Computed values

Crystal  Theory  Remark  Vacancy-mediated migration barrier of substitutional In on Cu sites, as an In–vacancy pair [eV]
In diffusion in bulk Cu  DFT-PBEsol  the same calculation in r2SCAN missed its lab check  0.84